Simulation summary

r²SCAN gives Cl occupying the oxygen site in amorphous 1:1:2 In-Ga-Zn oxide (originally four-coordinate O site, 2.04 Å to In, 2.07 Å to Zn, 2.10 Å to Zn, 2.17 Å to In) (remark: a learned potential made the glass; not checked against measurements; one site in one model; one of its charges may have a lower form; includes a lasting rearrangement of the glass; in a larger cell the conduction band may take its electrons) a transition level below conduction band (+1/-1) of -0.81 eV.

r²SCAN predicts that an O vacancy holding one H in amorphous In-Hf oxide (In:Hf = 5:1) (mean over sites) (remark: a learned potential made the glass; not checked against measurements; the RPA puts such levels lower in energy; leaves out sites that trap nothing, so probably too deep for the whole film; some of its traps are shallow in r2SCAN, and may ionise in a larger cell) has a transition level below conduction band (+1/-1) of -0.82 eV and a transition level below conduction band (+1/-1, after any downhill hop at each charge) of -0.91 eV.

HSE06 predicts that interstitial H in amorphous Sn-Zn oxide (Sn:Zn = 2:1) (mean over sites) (remark: a learned potential made the glass; not checked against measurements; the RPA puts such levels lower in energy; some of its traps are shallow in r2SCAN, and may ionise in a larger cell) has a transition level below conduction band (+1/-1) of -0.71 eV and a transition level below conduction band (+1/-1, after any downhill hop at each charge) of -0.76 eV.

HSE06 gives substitutional W on the Nb site in B-Nb₂O₅ (remark: spin-orbit coupling matters here, and is left out; less sure for a partly filled d or f shell; a lower state may be missing; the host's gap is unsure) a transition level below conduction band (+1/0) of 0.48 eV.